- GeSiO4 [Cmmm], +0.75% biaxial strain in the (001) plane: rigid-ion Morse (force field) energy relative to the unstrained cell 1.414 meV/atom, mean in-plane stress, positive in tension 3.351 GPa